First-principles data

MACE-MPA-0 (machine-learned potential) gives SrGeSb2O8 [C2/m] a lowest optical phonon at the zone centre (negative if imaginary) of -60.92 cm⁻¹.